r2SCAN+rVV10//rev-vdW-DF2 predicts that MoO2Cl2 adsorbed on Mo(110) precovered with 10.7 O per nm² (1.12 nm² cell) (remark: the same calculation in rev-vdW-DF2 missed its lab check on clean surfaces; the layer rearranges into a higher form than its reference, and a lower one may exist; an adsorbed state may be short-lived; it may split as it lands; the layer has a lower arrangement that the search missed) has an adsorption energy, with more negative values meaning stronger binding of -3.42 eV and a shift in adsorption energy vs. the clean surface (positive if weaker) of 2.15 eV.
ωB97M-V/SMD//B3LYP-D4 predicts that the first saddle point on the reaction path for Si–N bond breaking by water with NH3 assistance in the water-solvated SiN_x model cluster Si(OH)3-N(SiH3)2 (3 further explicit waters, etchant at 1 mol/L, associative path; at this point: Si-O forms and H transfer) has a Wiberg bond index of the Si–N bond to the leaving group of 0.67, a partial charge on the central Si from IAO population analysis of 1.82 e, an IAO charge on the leaving N of -1.34 e and a WBI of the forming Si–O bond of 0.37.
LAK with a full core hole on r2SCAN geometries predicts that an O atom (neighbours Zn at 1.89 Å (which has 3 O), Zn at 2.05 Å (5 O), Zn at 2.06 Å (4 O), Zn at 2.15 Å (4 O); 2.86 Å from the defect) at an O vacancy (charge 0; the missing O was bonded to 4 Zn; nearest metals Zn at 1.7 Å, Zn at 1.8 Å, Zn at 2.0 Å, Zn at 2.1 Å and Zn at 2.8 Å) in a-InGaZnO (In:Ga:Zn = 1:1:4) (1 eV broadening applied, energy calibrant: measured ZnO peak) (remark: not checked against measurements; a learned potential made the glass) has a X-ray absorption cross-section σ at O K-edge peak 1 of 4 of 1.00 Mb, an O K-edge XAS peak cross-section (peak 2 of 4) of 0.73 Mb, an oxygen K-edge X-ray absorption cross section at peak 3 of 4 of 0.68 Mb and a photoabsorption cross-section σ at O K-edge peak 4 of 4 of 0.45 Mb.
transition-state theory on r2SCAN+rVV10 gives the reaction Mo(CO)6 → Mo(CO)5* + CO at a full inhibitor layer of butylphosphonic acid (bound by BuPO3H2 + OH* → PC4H10O3* + H2O; 5.4 per nm²), less one molecule per cell, on amorphous Al2O3 surface bearing 7.2 OH groups per nm² (at a gas pressure of 10 Pa, in a 1.11 nm² simulation cell) (remark: not checked against measurements; from a constrained structure, not a true saddle; one patch of a glass that a learned potential made; the final products' energy is unknown; the reference layer relaxed to a lower form; the slab has a lower form; with estimated vibrations) a log10 of the net rate per site in s⁻¹ at 150 °C, ignoring competing reactions of -51.2, a log10 of the net rate per site in s⁻¹ at 250 °C, ignoring competing reactions of -41.5 and a log10 of the net rate per site in s⁻¹ at 350 °C, ignoring competing reactions of -34.8.
ωB97M-V//ωB97X-D3(BJ) predicts that gaseous SnCl3(OMe) (name: trichloro(methoxo)tin) has a Cl 3p contribution to the orbital occupied by the extra electron at the optimized anion geometry of 44 %, a Sn 5s contribution to the orbital occupied by the extra electron at the optimized anion geometry of 34 %, a Sn 5p contribution to the orbital occupied by the extra electron at the optimized anion geometry of 13 % and an RMS radius of the excess-electron orbital in the relaxed anion of 2.3 Å.
r2SCAN predicts that B_Si-F_O in alpha-quartz silicon dioxide (charge 0, C1 symmetry, local vibrational mode: the 5th highest of 5, in a phonon gap) (remark: may lie within the host's longitudinal optical band) has a fractional contribution of a nearby silicon atom to the kinetic energy of the mode (greater of 2 such contributions) of 0.27, a KE(O)/KE(mode) for O at 1.37 Å from defect B (higher ratio of 2 such atoms) of 0.21, a mode kinetic energy fraction on the defect B of 0.17, a mode kinetic energy fraction on the smaller contributor of 2 nearby Si atoms of 0.15 and a fraction of the mode's kinetic energy on an O atom 1.37 Å from the defect's B (smaller fraction of 2 such atoms) of 0.10.
transition-state theory on rev-vdW-DF2//r2SCAN+rVV10 gives the reaction Ru(EtCp)2 → C14H17Ru* + H* (by C-H scission, on the surface's metal atoms; Ru(EtCp)2 = bis(ethylcyclopentadienyl)ruthenium) at a full inhibitor layer of bis(dimethylamino)dimethylsilane (bound by SiMe2(NMe2)2 → SiC4H12N* + C2H6N*; 1.1 per nm²), less one molecule per cell, on TiN (100), bare (at a gas pressure of 10 Pa, in a 1.78 nm² simulation cell) (remark: not checked against measurements; assumes that the H is carried off; from a constrained structure, not a true saddle; with estimated vibrations) a log10 of the net rate per site in s⁻¹ at 150 °C, ignoring competing reactions of -4.2, a log10 of the net rate per site in s⁻¹ at 250 °C, ignoring competing reactions of -3.6 and a log10 of the net rate per site in s⁻¹ at 350 °C, ignoring competing reactions of -3.1.
r2SCAN+rVV10 predicts that the reaction PH3(g) → PH2* + H* (dissociative adsorption) at the two atoms of one dimer (bare Ge and bare Ge) on clean Si0.5Ge0.5(001)-2×1, strained to the lattice of Si (−2.0%) (2.36 nm² cell) (remark: one random arrangement of the alloy) has a r(P-Ge), bond formed, in the product geometry of 2.33 Å and a r(H-Ge), bond formed, in the product geometry of 1.53 Å.